When V_O near the orthorhombic HfO2(100)/amorphous SiO2 interface (1.9 Å into the amorphous SiO2 from interface 1, total charge 0, reaction: Si-Si + H2 → Si-H + H-Si) is calculated with r²SCAN (remark: one path at one site in one model; may include a change elsewhere in the stack; the products have a lower arrangement; not checked against measurements), the energy of the final state with respect to the neutral site plus free H2 is 0.56 eV.